Simulation summary

DFT-r2SCAN run on tetragonal AsCo4Fe2Si (P4/mmm) finished: cell volume per atom = 11 A^3/atom
DFT-HSE06 run on B3 zinc(II) oxide finished: theoretical band gap = 2.4 eV [experiment: band gap 3.27 eV (zinc blende)]
HSEsol run on CsRbAu2I6 (Cm) finished: ΔHf = -0.7 eV/atom
r2SCAN+U run on tetragonal F4LaMn2N (I41/a) finished: total magnetic moment per atom = 0.0 Bohr magnetons per atom
DFT-r2SCAN run on cubic FeN2Rb (Fd-3m) finished: cell volume per atom = 16 A^3/atom
r2SCAN+rVV10 run on NaPdPS4 (I4/mcm) finished: ΔHf = -0.7 eV/atom
DFT-r2SCAN run on CoFeCr4S8 (F-43m) finished: total magnetic moment per atom = 0.4 Bohr magnetons per atom
DFT-PBE run on Cs2ZrI6 (Fm-3m) finished: ΔHf = -1.3 eV/atom
HSEsol run on LiScSe2 (P-3m1) finished: theoretical band gap = 1.8 eV
DFT-r2SCAN run on orthorhombic Ce3Si4 (Immm) finished: theoretical band gap = 0.0 eV
DFT-r2SCAN run on Chevrel-phase Mo6Se8Sm finished: theoretical density = 7.22 g/cm^3, energy relative to competing phases = 0 meV per atom, density of states at the Fermi level = 0.53 per eV per atom
r2SCAN+rVV10 run on double perovskite strontium chromium rhenium oxide (I4/m) finished: total magnetic moment per atom = 0.1 Bohr magnetons per atom [experiment: saturation moment per atom 0.086 μB (double perovskite, 4.2 K, at 5 T, 76.7% B-site order)]